ωB97M-V//r2SCAN+rVV10 gives the reaction Zr(SCH3)* + F* + CH3SH(g) → Zr(SCH3)2* + HF(g) at a top Zr atom (originally bonded to 6 F; already out on the surface, 6.4 Å from its lattice site) on fluorinated monoclinic ZrO2(-111), with 18.0 F per nm² (in a rebuilt form of the surface, 1.33 nm² cell) (remark: not checked against measurements; a state may be metastable; includes a rearrangement of the surface; the surface has many rebuilt forms, and lower ones may exist; the surface is metastable, as it has a lower form) a reaction energy of the ligand's uptake of 0.05 eV.